We ran DFT-r2SCAN on monoclinic Ca2MgGa3 (space group Cm, monoclinic) and found that its Ca 3d contribution to N(EF) in states per eV per Ca atom is 0.28, its Ga 4s contribution to N(EF) in states per eV per Ga atom is 0.023 and its Ga 4p contribution to N(EF) in states per eV per Ga atom is 0.34.
When cubic Mg2NiPd (space group Fm-3m, cubic) is calculated with DFT-r2SCAN, the Ni 3d contribution to N(EF) in states per eV per Ni atom is 0.59 and the Pd 4d contribution to N(EF) in states per eV per Pd atom is 0.21.
When hexagonal Li2Co12P7 (space group P-6, hexagonal) is calculated with DFT-r2SCAN, the Co 3d contribution to N(EF) in states per eV per Co atom is 0.51 and the P 3p contribution to N(EF) in states per eV per P atom is 0.12.
When tetragonal ZrV4Mn5 (space group P4/mmm, tetragonal) is calculated with DFT-r2SCAN, the Zr 4d contribution to N(EF) in states per eV per Zr atom is 0.74, the V 3d contribution to N(EF) in states per eV per V atom is 0.66 and the Mn 3d contribution to N(EF) in states per eV per Mn atom is 0.36.
When SrMg2AuGa (space group I4mm) is calculated with DFT-r2SCAN, the Sr 4d contribution to N(EF) in states per eV per Sr atom is 0.82, the Au 5d contribution to N(EF) in states per eV per Au atom is 0.067, the Ga 4s contribution to N(EF) in states per eV per Ga atom is 0.041 and the Ga 4p contribution to N(EF) in states per eV per Ga atom is 1.18.
When Pt2AlO6 (space group Pnnm) is calculated with DFT-r2SCAN, the Pt 5d contribution to N(EF) in states per eV per Pt atom is 0.63, the Al 3p contribution to N(EF) in states per eV per Al atom is 0.016 and the O 2p contribution to N(EF) in states per eV per O atom is 0.39.
When tetragonal La4NbN5 (space group I4, tetragonal) is calculated with DFT-r2SCAN, the La 5d contribution to N(EF) in states per eV per La atom is 0.56, the La 4f contribution to N(EF) in states per eV per La atom is 0.080, the Nb 4d contribution to N(EF) in states per eV per Nb atom is 0.28 and the N 2p contribution to N(EF) in states per eV per N atom is 0.064.
We ran r2SCAN+rVV10 on monoclinic K3Cr2HfSe6 (space group C2/m, monoclinic) and found that its Cr 3d contribution to N(EF) in states per eV per Cr atom is 1.48, its Hf 5d contribution to N(EF) in states per eV per Hf atom is 0.42 and its Se 4p contribution to N(EF) in states per eV per Se atom is 0.31.